crystal  space group  system  measured  theory  remark  result
SrUO4  R-3m  -  -  r²SCAN+rVV10  -  net moment 0.00 μB per atom
2H-PbI2  -  -  band gap 2.3 eV  HSE06  -  calculated band gap 2.93 eV
Cu on Cu(100), at 355 K and 0.3 ML/s  -  -  -  PBE barriers and bonds in kinetic Monte Carlo  -  log10 of the islands per cm² 12.68; seed left bare at 1 ML 8.87 %
trigonal Pt2Er3  P-3m1  -  -  r2SCAN  4f levels left out  calculated band gap 0.00 eV
orthorhombic CuPdFe2Sb2  Pmma  -  -  r2SCAN  -  energy of formation -0.06 eV per atom
CF3PH2 on a Ge–Ge dimer of Ge(100) at +3% strain  -  -  -  PySCF (PBE-D3)  -  binding energy of the intact molecule 0.722 eV; barrier to moving the hydrogen 0.386 eV; binding energy of the split molecule 1.94 eV; energy released on splitting 1.22 eV
orthorhombic Pt3Ca2Ba  Cmcm  -  -  r²SCAN+rVV10  -  energy of formation -0.83 eV per atom
tetragonal ThPbSi2O8  I-4m2  -  -  r²SCAN+rVV10  -  volume 12.7 Å³ per atom
monoclinic BePb7I16  Cm  -  -  rev-vdW-DF2  -  energy of formation -0.59 eV per atom
trigonal PtIr2Ho3  P-3m1  -  -  r2SCAN  -  volume 19.8 Å³ per atom
tetragonal GaAcBaO4  I4mm  -  -  G0W0@r²SCAN  -  least direct gap by G0W0 from r2SCAN 5.08 eV; excess of the least direct gap over the band gap by G0W0 from r2SCAN 0.22 eV
trigonal Y2NBr2  P-3m1  no spin  -  rev-vdW-DF2  -  energy of formation -1.86 eV per atom
orthorhombic Ni2MgNd  Pmma  -  -  r2SCAN  -  density 6.35 g/cm³; energy above competing phases 25 meV/atom; states at Fermi level 0.76 per eV per atom
Cu2O doped to 10^20.5 cm⁻³ with lithium and grown at 600 °C with the anion chemical potential a fraction 0.65 of the way from the anion-poor to the anion-rich limit  -  -  -  Ours   (r²SCAN)  -  acceptor level 0.145 eV
monoclinic CoFeGeAs  P2_1/c  -  -  r2SCAN  -  density 8.11 g/cm³; energy above competing phases 95 meV/atom; cohesive energy 4.12 eV/atom; states at Fermi level 0.13 per eV per atom
orthorhombic AgPtSrBa  Pmmn  -  -  PBE  -  volume 31.7 Å³ per atom